Computed values

Calculations on Mg3Sc (P63/mmc) with r2SCAN+rVV10 (remark: doubtful) yield a mean density of states in a window of roughly ±0.4 eV centred on E_F of 0.738 states/eV per atom.
Calculations on Hf2ZrAl intermetallic (Pmm2) with DFT (LDA) yield a mean density of states in a window of roughly ±0.4 eV centred on E_F of 0.910 states/eV per atom.
Calculations on ZrTa4C5 (zirconium tantalum carbide) (R-3m) with DFT-PBEsol yield a mean density of states in a window of roughly ±0.4 eV centred on E_F of 0.291 states/eV per atom.
Calculations on a neutral Ti vacancy in Zr3TiN4 (Pmmm) (32-atom cell) with DFT (LDA) yield a mean density of states in a window of roughly ±0.4 eV centred on E_F of 0.361 states/eV per atom.
With DFT-PBE, we obtain for Mo_Zr (q = 0) in ZrMoN2 (zirconium molybdenum nitride) (P-6m2) (periodic cell with 36 atoms) a mean density of states in a window of roughly ±0.4 eV centred on E_F of 0.342 states/eV per atom.
Calculations on Sn_Sc (12-fold site) in ScBAs2 (Cm) (substitution level 1/9) with DFT-PBE yield a mean density of states in a window of roughly ±0.4 eV centred on E_F of 0.275 states/eV per atom.
With rev-vdW-DF2, we obtain for Cl_S (next to 1 Mo and 2 Ta) in TaMo2ReS8 (tantalum molybdenum rhenium sulfide) (Pmm2) (substitution level 1/16) a mean density of states in a window of roughly ±0.4 eV centred on E_F of 0.364 states/eV per atom.
With DFT-PBE, we obtain for B_C in Hf2CSn MAX phase (P6_3/mmc) (substitution level 1/8) (remark: doubtful) a mean density of states in a window of roughly ±0.4 eV centred on E_F of 0.318 states/eV per atom.
With DFT-PBEsol, we obtain for GaAl intermetallic (Pm) (remark: doubtful) a mean density of states in a window of roughly ±0.4 eV centred on E_F of 0.331 states/eV per atom.
With DFT-PBEsol, we obtain for P_C in Ta2W3CN4 (P-6m2) (substitution level 1/4) a mean density of states in a window of roughly ±0.4 eV centred on E_F of 0.361 states/eV per atom.
With DFT-PBEsol, we obtain for O_N (site 1 of 3) in Hf3CN2 (P2/m) (x_O = 12.5%) a mean density of states in a window of roughly ±0.4 eV centred on E_F of 0.266 states/eV per atom.
With DFT-r2SCAN, we obtain for Pd_Au in CsCl-type MgAu (substitution level 1/16) a mean density of states in a window of roughly ±0.4 eV centred on E_F of 0.259 states/eV per atom.
Calculations on W_i (q = 0) in Hf3WAl2C2 (hafnium tungsten aluminum carbide) (P3m1) (periodic cell with 32 atoms) with DFT-PBEsol yield a mean density of states in a window of roughly ±0.4 eV centred on E_F of 0.419 states/eV per atom.
With DFT-r2SCAN, we obtain for Ta2SSe3 (P3m1) (remark: doubtful) a mean density of states in a window of roughly ±0.4 eV centred on E_F of 0.613 states/eV per atom.
With DFT-PBE, we obtain for BaGe2 (barium germanide) (Fddd) a mean density of states in a window of roughly ±0.4 eV centred on E_F of 0.355 states/eV per atom.
Calculations on ZrTiMoN3 (zirconium titanium molybdenum nitride) (Pm) with rSCAN yield a mean density of states in a window of roughly ±0.4 eV centred on E_F of 0.321 states/eV per atom.